O adatom on Co(0001) with 1 ML of fcc-site H, adsorbate density 1.19 nm^-2
functional: RPBE
remark: at best metastable, as a reacted form is lower in r2SCAN+rVV10; a bond of the surface opens
shortest bond from adsorbate O to surface Co: 1.84 Å